Task: estimate the PBEsol on HSE06 geometries result for a pair made of a Si monovacancy and S substituting for C in 4H-carborundum (4H phase, S = 1/2 center at the C h site and Si k site, net charge -1 e, local symmetry close to C1).
Answer: total carbon spin population 0.90 electrons, total sulfur spin population 0.02 electrons and total silicon spin population 0.09 electrons